{"compound": "Ir(111) with adsorbed SiF", "method": "rev-vdW-DF2", "shortest interfacial Si–Ir bond, adsorbate Si to surface Ir [angstrom]": 2.33, "d(F–Si) in the adsorbate [angstrom]": 1.59}
{"compound": "cyclo[C(CH2CH3)(SiCl2)CHCHCHCH] adsorbed on Si-terminated IrSi(011) (axes b < a < c)", "method": "rev-vdW-DF2", "shortest interfacial Si–Ir bond, adsorbate Si to surface Ir [angstrom]": 2.35, "shortest interfacial C–Si bond, adsorbate C to surface Si [angstrom]": 1.93, "shortest interfacial C–Ir bond, adsorbate C to surface Ir [angstrom]": 2.35, "length of the longest C-C bond within the adsorbed species [angstrom]": 1.57, "d(C–Si) in the adsorbate [angstrom]": 1.90, "d(Si–Cl) in the adsorbate [angstrom]": 2.12}